vacant O site near the boundary between non-crystalline Al2O3 and non-crystalline In3GaZn2O8, 0.4 Å into the amorphous In3GaZn2O8 from interface 1, total charge +2, reaction: H in the O vacancy + H on a nearby anion → the vacancy + H2 by HISS (remark: one path at one site in one model; not checked against measurements) -> barrier for the forward reaction 1.27 eV, E_TS − E_FS 0.60 eV, energy of the final state relative to the initial state 0.67 eV
atomic oxygen occupying a subsurface interstice of aluminum/cobalt-terminated CoAl(110), 1.5 O atoms/nm², most stable site 2.15 to 4.3 Å deep by rev-vdW-DF2 -> maximum atomic displacement d_max in the host 0.41 Å, lattice distortion energy of the host 1.39 eV